Calculated properties

HSE06 run on zirconium palladium silicide ZrPdSi in Pnma, Y dopant on a Zr site (Y_Zr), substitution level 1/8 finished: substitutional energy = 0.40 eV
r2SCANh run on lithium tin bromide LiSnBr3 in P-1 finished: computed maximum bandgap in the neighbourhood of the Fermi energy = 3.368 eV, computed energy gap between occupied and unoccupied states = 3.368 eV
OFR2 run on titanium niobium tungsten carbide TiNb4WC4 in P-1 finished: density of electronic states g(E) within roughly 0.4 eV on either side of the Fermi level = 0.416 states/eV per atom
EV93 run on K2PdS2 in Pbam finished: CBM effective mass = 0.91 m_e
HSE06 run on yttrium selenide Y3Se2 in P-3m1, Cl dopant on a Se site (Cl_Se), substitution level 1/14 finished: density of electronic states g(E) within roughly 0.4 eV on either side of the Fermi level = 0.563 states/eV per atom
r2SCAN+rVV10 run on tin platinum selenide SnPt3Se8 in C2/m, neutral native Pt interstitial (Pt_i), 24-atom simulation cell finished: largest displacement magnitude among host-lattice atoms = 0.462 Å
HSE06 run on TiCo2Al5 intermetallic in I4/mmm, Ni dopant on a Co site (Ni_Co), substitution level 1/8 finished: density of electronic states g(E) within roughly 0.4 eV on either side of the Fermi level = 0.278 states/eV per atom
HSE06 run on Ga3Al5PAs7 in Pm, neutral vacant Al site (Va_Al) (site 3 of 5), 32-atom supercell, referenced to the pure elements (remark: doubtful: it includes the strain energy of another functional's geometry) finished: E_f = 5.10 eV
r²SCAN run on NiTeO4 in Imma, (110) face, 8.5 Å slab (remark: not the ground state) finished: magnetization M = 0.17 Bohr magnetons per atom
PET-OMat-S+D3(BJ) (machine-learned potential) run on Sb2SSe2 in Cm finished: B_0 = 37 GPa
MACE-MPA-0 (machine-learned potential) run on SrScHfPt2 in I-4m2 (remark: without LO-TO splitting) finished: highest phonon wavenumber at q = 0 (without LO–TO splitting) = 206 cm⁻¹
HSE06 run on Hf4Fe intermetallic, (100)-oriented film, roughly 12 Å in thickness, outermost Hf sites occupied by Zr finished: electron work function = 3.55 eV
r²SCAN run on L12 AuCu3 in Pm-3m, (311) surface, 5.6 Å film finished: computed bandgap = 0.00 eV [measured: bulk AuCu3 (Pm-3m): band gap = 0 eV (a metal, no gap)]
rSCAN run on triclinic CaGe2O5, Pt dopant on a Ca site (Pt_Ca), substitution level 1/4 (remark: doubtful: it includes the strain energy of another functional's geometry) finished: substitutional energy = 8.63 eV
HSE06 run on Ga7N2P5 in I-4m2 finished: formation energy = -0.34 eV/atom
HSE06 run on lithium lanthanum bismuth selenide Li2LaBiSe4 in P2/m, Sb dopant on a Se site (Sb_Se) (next to 2 Bi, 1 La and 3 Li), substitution level 1/16 (remark: doubtful) finished: net μ_spin per cell = 0.500 μB, largest single-site spin moment (m_max) = 0.135 μB